First-principles data

At the r2SCAN level, CaMgS2O8 (space group P-3m1, trigonal) shows an atomic volume of 12.3 Å3/atom.
According to PBEsol, SrCaZn (space group P4/nmm) has an atomic volume of 33.2 Å3/atom.
At the r2SCAN level, RuPdNi2Si2 (space group P4mm, tetragonal) shows an atomic volume of 12.2 Å3/atom.
At the TM level, HfSnO4 (space group Cmmm, orthorhombic) (at 2.5 gigapascals) shows an atomic volume of 12.3 Å3/atom.
According to PBEsol, NbRh2Hg (space group I4/mmm) (+1% biaxial strain in the (001) plane) has an atomic volume of 15.7 Å3/atom.
At the TM level, Sc2InN3 (space group P-3m1, trigonal) (-1.2% isotropic strain within the (0001) plane) shows an atomic volume of 11.7 Å3/atom.
According to r2SCAN, HfZrO4 (space group Pc) (-0.5% biaxial strain in the (001) plane) has an atomic volume of 11.2 Å3/atom.
According to AM05, Mo3W3Pt2 (space group R32, rhombohedral) has an atomic volume of 15.2 Å3/atom.
At the PET-OMat-S (machine-learned potential) level, PdNiGe (space group P4/nmm) (+1.5% uniaxial strain along [110]) shows an atomic volume of 13.9 Å3/atom.
According to SevenNet-0 (machine-learned potential), HgMoF6 (space group R-3m, rhombohedral) has an atomic volume of 22.7 Å3/atom.
At the AM05 level, LaPdSb (space group F-43m, cubic) shows an atomic volume of 25.7 Å3/atom.
According to TPSS, TiPd2 (space group I4/mmm, tetragonal) (uniaxial [001] strain of -3%) has an atomic volume of 15.1 Å3/atom.